[PBEsol] zirconium diselenide, isolated sheet: highest zone-center phonon frequency of the computed cell = 256.8 cm^-1